First-principles data

| Crystal | Space group | System | Method | Remark | Specific surface energy [J/m²] |
|---|---|---|---|---|---|
| orthorhombic Zn2BeS2Se | Imm2 | (010) surface, 16.7 Å slab | DFT (PBEsol) | - | 0.6 |
| hexagonal NbTaN2 | P-6m2 | (11-20) surface, 4.4 Å slab | r2SCAN+SOC | doubtful: it includes the strain energy of another functional's geometry | 2.7 |
| tetragonal Al4CuRu | I422 | (100) surface, 9.0 Å slab | DFT (PBE) | - | 1.6 |
| NaTl-type ZnLi | Fd-3m | (111) surface, 14.0 Å slab | r2SCAN meta-GGA | doubtful: it includes the strain energy of another functional's geometry | 0.7 |
| pyrite-type rhodium diselenide | - | (001) surface, 12.2 Å slab | rev-vdW-DF2 | doubtful: it includes the strain energy of another functional's geometry | 0.7 |
| trigonal In3PAs2 | P3m1 | (11-20) surface, 6.4 Å slab | PET-OMAD-S (machine-learned potential) | - | 0.6 |
| monoclinic zirconium titanate | P2/c | (001) surface, 10.3 Å slab | rigid-ion Morse (force field) | - | 1.4 |
| trigonal Ge5Si2C | P3m1 | (11-20) surface, 9.4 Å slab | DFT (PBEsol) | - | 0.4 |
| cubic silver(I) oxide | Pn-3m | (111) surface, 5.6 Å slab | PET-MAD-S 1.6 (machine-learned potential) | - | 0.7 |
| orthorhombic WGeSi | Cmcm | (110) surface, 12.1 Å slab | DFT (PBE) | - | 1.8 |
| monoclinic IrTiSi2 | P2_1/m | (001) surface, 12.0 Å slab | r2SCAN meta-GGA | - | 1.9 |
| hexagonal CdSc3 | P6_3/mmc | (0001) surface, 7.8 Å slab | DFT (PBE) | - | 1.2 |
| tetragonal PdCoMn2 | P4/mmm | (110) surface, 6.2 Å slab | r2SCAN meta-GGA | doubtful: it includes the strain energy of another functional's geometry | 2.1 |
| Li2AgSn2 | I41/amd | (001) surface, 5.0 Å film | DFT (PBEsol) | - | 1.0 |
| tetragonal Sc3Y2N5 | I4/mmm | (110) surface, 4.7 Å slab | DFT (PBEsol) | - | 1.1 |
| MoSi2-type Ni2Ta | - | (001) surface, 15.6 Å slab | PET-OMat-S (machine-learned potential) | - | 2.4 |
| hexagonal Ag3Au | P6_3/mmc | (0001) surface, 7.1 Å slab | DFT-LDA | doubtful: it includes the strain energy of another functional's geometry | 1.2 |
| orthorhombic VTiSi4 | Amm2 | (010) surface, 5.2 Å slab | DFT (PBE) | - | 1.9 |
| rhombohedral CdSnTe2 | R-3m | (11-20) surface, 4.3 Å slab | SevenNet-0 (machine-learned potential) | - | 0.1 |
| rhombohedral Zn3Cd2S4Se | R3m | (11-20) surface, 4.0 Å slab | DFT-LDA | doubtful: it includes the strain energy of another functional's geometry | 0.5 |
| orthorhombic Pb2SnS3 | Immm | (100) surface, 8.3 Å slab | r2SCAN meta-GGA | doubtful: it includes the strain energy of another functional's geometry | 0.2 |
| tetragonal Rb2ClBr | P4/mmm | (110) surface, 14.5 Å slab | DFT (PBEsol) | - | 0.2 |
| monoclinic Sn2Sb2SeTe4 | Cm | (010) surface, 9.1 Å slab | PET-MAD-S 1.6 (machine-learned potential) | - | 0.2 |
| orthorhombic Ni2GeSi | Pmc2_1 | (010) surface, 5.6 Å slab | DFT (PBEsol) | - | 2.2 |